Calculated properties

Q: What does GGA-PBEsol give for a Cu-for-Au substitution in cubic Hf₃Au₂Al [Fd3̄m] (1/8 substitution)?
A: The substitutional energy is 0.56 eV.